First-principles data

DFT-r2SCAN gives Al1 Ga2 In2 P5 (space group Imm2, no. 44) a formation energy from the elements of -0.50 eV/atom.
PET-OMAD-S (machine-learned potential) predicts that SrSnS2 (space group P4/mmm) has a formation energy from the elements of -1.34 eV/atom.